First-principles data

Cu2 Pr1 Si2 [No. 139] by r2SCAN+rVV10 => shear modulus G 81 GPa, Young modulus 199 GPa
Gd1 Sb1 Te3 [No. 160] by r2SCAN+rVV10 => shear modulus G 20 GPa, Young modulus 49 GPa
Hg4 Mg1 Te5 [No. 119] by r²SCAN => shear modulus G 14 GPa, Young modulus 37 GPa
Ga1 O4 Ta1 [No. 12] by r²SCAN => shear modulus G 71 GPa, Young modulus 191 GPa
Ge2 Ir2 Th1 [No. 129] by r²SCAN => shear modulus G 70 GPa, Young modulus 187 GPa
Ba1 Bi1 Gd1 O6 Sr1 [No. 2] by r²SCAN => shear modulus G 62 GPa, Young modulus 160 GPa
Al1 Hg1 La1 [No. 12] by r²SCAN => shear modulus G 38 GPa, Young modulus 96 GPa
Co3 Ga2 Mn3 [No. 160] by r²SCAN => shear modulus G 85 GPa, Young modulus 213 GPa